{"formula": "w-aluminium nitride", "case": "N vacancy adjacent to Al-site Ge, charge -3, spin 1/2, about Cs symmetry, nucleus: Al with 3 N at 1.90 to 1.93 Å and 1 Ge at 2.34 Å, 2.34 Å from the atom with the most spin, mean of 2 alike", "xc": "PBEsol on HSE06 geometries", "²⁷Al nuclear quadrupole coupling constant (NQCC) [MHz]": -4.71, "integrated spin magnetization in the atom's Voronoi volume [electrons]": 0.104}
{"formula": "α-Al2O3", "sg": "R-3c", "case": "Ga on Al's site next to N on O's site, charge +2, spin 1/2, about C1 symmetry, nucleus: Al with 5 O at 1.84 to 1.96 Å and 1 N at 2.10 Å, 2.1 Å from the atom with the most spin", "xc": "DD-PBE0 on HSE06 geometries", "²⁷Al nuclear quadrupole coupling constant (NQCC) [MHz]": 4.86, "integrated spin magnetization in the atom's Voronoi volume [electrons]": 0.004}